When MoO3 (P21) is calculated with r2SCAN, the shear modulus μ is 34 GPa and the E-modulus is 90 GPa.
We ran r2SCAN on Ni$_2$MgNd$_2$ (P4/mbm) (remark: 4f moments left out) and found that its net magnetization is 0.00 Bohr magnetons per atom.
We ran r2SCAN+rVV10 on a (001)-oriented SnGaZnAs$_3$ surface (Imm2) (remark: may be polar) and found that its E$_{surf}$ is 1.43 J m⁻².
We ran r2SCAN on V$_2$U$_2$CuKO$_{12}$ (Pc) and found that its shear modulus μ is 13 GPa and its E-modulus is 36 GPa.
We ran r2SCAN on U3ZrN4 (Cmmm) and found that its mean atomic volume is 13.9 Å³ per atom.
We ran r2SCAN on Al$_3$CuLi$_2$Ge$_6$N$_{12}$ (Pc) and found that its net magnetization is 0.00 Bohr magnetons per atom.
We ran r2SCAN on Ti$_2$CrFeAc$_2$Ba$_2$O$_{12}$ (I$\bar{4}$2d) and found that its maximum local moment m$_{max}$ is 3.89 Bohr magnetons, its magnetization is 0.00 T and its energy of the lowest non-ferromagnetic order relative to the ferromagnetic state is -26 meV per magnetic atom.
When Mo$_2$NiO$_7$ (P$\bar{1}$) is calculated with r2SCAN+U+rVV10, the maximum local moment m$_{max}$ is 1.68 Bohr magnetons, the magnetization is 0.00 T and the energy of the lowest non-ferromagnetic order relative to the ferromagnetic state is -6.6 meV per magnetic atom.